Simulation summary

HSE06 on r2SCAN geometries predicts that an O atom (bonded to 1 In and 3 Zn; 2.70 Å from the defect) at an O vacancy (charge 0; the missing O was bonded to 1 In and 2 Zn; nearest metals Zn at 1.7 Å, In at 1.8 Å, Zn at 2.4 Å, In at 3.5 Å and In at 3.5 Å) in a-InZnO (In:Zn = 2:1) (remark: such values missed their lab check; a learned potential made the glass; includes a lasting rearrangement of the glass; the sign means little, as η is near 1) has an oxygen-17 quadrupolar coupling C_Q of 4.13 MHz. HSE06//r2SCAN+rVV10 gives 4H-SiC(0001), with one H on each top Si atom, after adsorbing 6.1 HF per nm² (0.98 nm² cell) (remark: a rebuilt layer, which a real surface needn't reach; on the hexagonally stacked one of this polytype's two terraces; r2SCAN+rVV10 missed its lab check on level shifts) a vacuum level offset between the modified and unmodified surfaces (modified minus unmodified), referenced to the bulk-like region of the slab of 0.67 eV.